DFT results

MnFeO3(OH) (P21)
functional: r2SCAN+U
energy of formation: -1.58 eV per atom